First-principles data

| crystal | space group | functional | mass per unit volume [g/cc] | energy above the lowest-energy combination of other phases [meV atom⁻¹] | atomisation energy per atom [eV per atom] | density of states at the Fermi level [per eV per atom] |
|---|---|---|---|---|---|---|
| Ge7Se3 | Amm2 | r²SCAN+rVV10 | 5.12 | 93 | 3.71 | 0.10 |